Computed values

Calculations on Li4RhTiO6 (space group C2) with r2SCAN yield a nearest neighbours (Ti–O) of 1.93 Å, a nearest neighbours (Rh–O) of 1.97 Å and a nearest neighbours (Li–O) of 2.06 Å.
Calculations on CuNi2Se4 (space group Fd-3m) with r2SCAN yield a nearest neighbours (Cu–Se) of 2.37 Å and a nearest neighbours (Ni–Se) of 2.42 Å.
With r2SCAN, we obtain for Hf2MnCo (space group Fm-3m) a nearest neighbours (Hf–Co) of 2.72 Å and a nearest neighbours (Hf–Mn) of 2.72 Å.
With r²SCAN+rVV10, we obtain for C22H26CdN8O6 (space group P-1, triclinic) a nearest neighbours (N–H) of 1.02 Å, a nearest neighbours (C–H) of 1.08 Å, a nearest neighbours (O–N) of 1.24 Å, a nearest neighbours (C–N) of 1.32 Å and a nearest neighbours (Cd–N) of 2.28 Å.
With r²SCAN+U+rVV10, we obtain for Rb3CuHg2Cl9 (space group C2/m) a nearest neighbours (Cu–Cl) of 2.31 Å, a nearest neighbours (Hg–Cl) of 2.47 Å and a nearest neighbours (Rb–Cl) of 3.25 Å.
Calculations on La2Ni7Ga12 (space group P-6) with r2SCAN yield a nearest neighbours (Ni–Ga) of 2.39 Å, a nearest neighbours (La–Ga) of 3.09 Å and a nearest neighbours (La–Ni) of 3.13 Å.
With r2SCAN, we obtain for Mg2In5 (space group C2/c) a nearest neighbours (Mg–In) of 3.12 Å and a nearest neighbours (In–In) of 3.16 Å.
With r2SCAN, we obtain for Zn9Au2Sr3 (space group Immm, orthorhombic) a nearest neighbours (Zn–Zn) of 2.61 Å, a nearest neighbours (Au–Zn) of 2.64 Å and a nearest neighbours (Sr–Zn) of 3.13 Å.
With r²SCAN+rVV10, we obtain for MgRb3I5 (space group I4/mcm, tetragonal) a nearest neighbours (Mg–I) of 2.70 Å and a nearest neighbours (Rb–I) of 3.59 Å.
With r2SCAN, we obtain for Ca2LaAl9 (space group R-3m) a nearest neighbours (Al–Al) of 2.70 Å, a nearest neighbours (Ca–Al) of 3.25 Å and a nearest neighbours (La–Al) of 3.26 Å.
Calculations on NiMoWP3 (space group C2/m, monoclinic) with r2SCAN yield a nearest neighbours (Ni–P) of 2.24 Å, a nearest neighbours (Mo–P) of 2.40 Å and a nearest neighbours (W–P) of 2.43 Å.
With r2SCAN, we obtain for SnRuCoTi (space group F-43m, cubic) a nearest neighbours (Co–Sn) of 2.68 Å and a nearest neighbours (Ti–Ru) of 2.68 Å.
Calculations on SnTiY (space group P4/nmm, tetragonal) with r2SCAN yield a nearest neighbours (Ti–Sn) of 2.91 Å and a nearest neighbours (Y–Sn) of 3.11 Å.
Calculations on MoSn2F8 (space group P-1, triclinic) with r²SCAN+U+rVV10 yield a nearest neighbours (Mo–F) of 1.93 Å and a nearest neighbours (Sn–F) of 2.08 Å.
With r2SCAN, we obtain for Zn11CuMg17 (space group Cm, monoclinic) a nearest neighbours (Cu–Zn) of 2.51 Å, a nearest neighbours (Zn–Zn) of 2.58 Å, a nearest neighbours (Mg–Cu) of 2.78 Å, a nearest neighbours (Mg–Zn) of 2.79 Å and a nearest neighbours (Mg–Mg) of 2.93 Å.
With r²SCAN+U, we obtain for PuDySr2O6 (space group P2_1/c, monoclinic) a nearest neighbours (Pu–O) of 2.14 Å, a nearest neighbours (Dy–O) of 2.25 Å and a nearest neighbours (Sr–O) of 2.50 Å.